First-principles data

| formula | symmetry | system | functional | remark | result |
|---|---|---|---|---|---|
| NiAgIn$_4$ | #123 | - | DFT-HSE06 | - | density of states within about 0.2 eV of the Fermi level 0.301 states/eV per atom |
| vanadium monophosphide (VP) | #109 | keeping the WP lattice | BEEF-vdW | - | density of states within about 0.2 eV of the Fermi level 0.369 states/eV per atom; mean Fermi velocity 2.063 10⁵ m/s |
| ScZr4 | I4/m | - | DFT-HSE06 | - | density of states within about 0.2 eV of the Fermi level 1.202 states/eV per atom; shear modulus (Hill average) 34.12 GPa; Young's modulus (Hill average) 90.01 GPa; elastic constant C11 123.8 GPa; elastic constant C12 63.40 GPa; elastic constant C13 65.51 GPa |
| Pd$_2$AuGaSn | #156 | - | DFT-PBEsol | - | density of states within about 0.2 eV of the Fermi level 0.396 states/eV per atom; Drude plasma energy (mean over directions) 5.989 eV; Drude plasma energy (in the basal plane) 6.661 eV; Drude plasma energy (along c) 4.342 eV; resistivity times mean free path, ρλ (mean over directions) 11.51 10⁻¹⁶ Ω m²; resistivity times mean free path, ρλ (in the basal plane) 9.531 10⁻¹⁶ Ω m² |
| RbVTe$_3$ | #20 | keeping the CsVTe$_3$ lattice | DFT-HSE06 | doubtful | density of states within about 0.2 eV of the Fermi level 0.186 states/eV per atom |
| VCo$_3$Al$_2$ | #123 | +2.4% strain along [001], no Poisson relaxation | PBEsol+SOC | - | density of states within about 0.2 eV of the Fermi level 0.762 states/eV per atom; largest spin moment on one atom 0.679 μB; largest orbital moment on one atom, in size 0.020 μB |
| Ti4Rh | R-3m | - | DFT-PBEsol | - | density of states within about 0.2 eV of the Fermi level 1.091 states/eV per atom; shear modulus (Hill average) 69.62 GPa; Young's modulus (Hill average) 180.5 GPa; elastic constant C11 234.1 GPa; elastic constant C12 111.9 GPa; elastic constant C13 91.70 GPa |
| HfRu$_2$Ga | #123 | - | mBEEF | - | density of states within about 0.2 eV of the Fermi level 0.489 states/eV per atom; mean Fermi velocity 4.903 10⁵ m/s |
| 2H-tantalum disulphide | - | uniaxial strain ε = +3% along [1$\bar{1}$00] | HSE06+D3(BJ) | - | density of states within about 0.2 eV of the Fermi level 0.612 states/eV per atom; energy relative to the unstrained cell 9.977 meV/atom; uniaxial stress, positive in tension 6.088 GPa |
| ReAlPb | #129 | - | vdW-DF3-opt1 | - | density of states within about 0.2 eV of the Fermi level 0.623 states/eV per atom |
| ZrCuAg | #107 | keeping the ZrPdAg lattice | mBEEF | - | density of states within about 0.2 eV of the Fermi level 0.506 states/eV per atom; mean Fermi velocity 2.279 10⁵ m/s |
| AlMoSiN | #186 | - | DFT-HSE06 | - | density of states within about 0.2 eV of the Fermi level 0.357 states/eV per atom |
| Pt$_2$B | #194 | under biaxial strain of +0.75% in the (0001) plane | PBEsol+SOC | - | density of states within about 0.2 eV of the Fermi level 0.572 states/eV per atom |
| hexagonal diamond elemental tin | - | under biaxial strain of -1.5% in the (0001) plane | DFT-HSE06 | - | density of states within about 0.2 eV of the Fermi level 0.009 states/eV per atom; energy relative to the unstrained cell 5.344 meV/atom; mean in-plane stress, positive in tension -1.652 GPa |
| ordered Hf$_{0.125}$Ti$_{0.125}$Zr$_{0.75}$ | #65 | - | DFT-HSE06 | - | density of states within about 0.2 eV of the Fermi level 1.157 states/eV per atom |
| MgCoGa | #107 | keeping the MgRuGa lattice | optB88-vdW | - | density of states within about 0.2 eV of the Fermi level 0.582 states/eV per atom; mean Fermi velocity 3.960 10⁵ m/s; spin polarisation near the Fermi level -5.90 %; largest spin moment on one atom 0.648 μB |
| InVO$_2$ | #166 | - | optB88-vdW+U | - | density of states within about 0.2 eV of the Fermi level 0.095 states/eV per atom; spin polarisation near the Fermi level -1.57 %; largest spin moment on one atom 1.882 μB |
| TiMo$_5$Si$_4$ | #123 | - | PBEsol+SOC | - | density of states within about 0.2 eV of the Fermi level 0.888 states/eV per atom |
| MgScRh$_4$ | #216 | - | HSE12+SOC | - | density of states within about 0.2 eV of the Fermi level 0.548 states/eV per atom |
| Ca$_2$Cu$_2$AsSb | #187 | under biaxial strain of +1.2% in the (10$\bar{1}$0) plane | DFT-r2SCAN | - | density of states within about 0.2 eV of the Fermi level 0.144 states/eV per atom; energy relative to the unstrained cell 2.390 meV/atom; mean in-plane stress, positive in tension 1.441 GPa |
| Nb$_3$Rh | #223 | uniaxial strain ε = -0.5% along [110] | DFT-HSE06 | - | density of states within about 0.2 eV of the Fermi level 0.388 states/eV per atom; energy relative to the unstrained cell 0.312 meV/atom; uniaxial stress, positive in tension -1.194 GPa |
| Pt$_6$AuSb | #225 | - | HISS | - | density of states within about 0.2 eV of the Fermi level 0.533 states/eV per atom |
| hexagonal vanadium diboride | - | - | DFT (LDA) | - | density of states within about 0.2 eV of the Fermi level 0.409 states/eV per atom; mean Fermi velocity 4.885 10⁵ m/s |
| BAl$_3$SbAs$_3$ | #156 | - | DFT-PBEsol | - | density of states within about 0.2 eV of the Fermi level 0.118 states/eV per atom; shear modulus (Hill average) 34.99 GPa; Young's modulus (Hill average) 90.15 GPa; elastic constant C11 111.0 GPa; elastic constant C12 48.38 GPa; elastic constant C13 38.42 GPa |